We ran HSE06//r2SCAN+rVV10 on initially unpassivated silicon (111), 2×2 adatom model with rest atoms, after adsorbing 15.6 chlorine atoms per nm² (1.53 nm² cell) (remark: a rebuilt layer, which a real surface needn't reach; r2SCAN+rVV10 missed its lab check on level shifts) and found that its surface-modification-induced change in vacuum level relative to the electrostatic potential at the slab center is 1.18 eV.
When H-terminated 4H-SiC(0001) (one H per top Si) with 6.1 H per nm² replaced by Br (0.98 nm² cell) is calculated with rev-vdW-DF2//r2SCAN+rVV10 (remark: on the hexagonally stacked one of this polytype's two terraces; r2SCAN+rVV10 missed its lab check on level shifts), the surface-modification-induced change in vacuum level relative to the electrostatic potential at the slab center is 0.41 eV.
We ran rev-vdW-DF2//r2SCAN+rVV10 on mixed H/Cl-terminated Ge(100)-(2×1), made from the one-H-per-dimer-atom surface by replacing 1.6 H per nm² with Cl (1.28 nm² cell) (remark: r2SCAN+rVV10 missed its lab check on level shifts) and found that its surface-modification-induced change in vacuum level relative to the electrostatic potential at the slab center is 0.56 eV.
When GaN(0001), with NH2 on three in four of the top Ga atoms and NH3 on the rest, after adsorbing 7.6 HF per nm² (1.05 nm² cell) is calculated with r2SCAN+rVV10 (remark: the polar slab has an unscreened field), the surface-modification-induced change in vacuum level relative to the electrostatic potential at the slab center is 0.60 eV.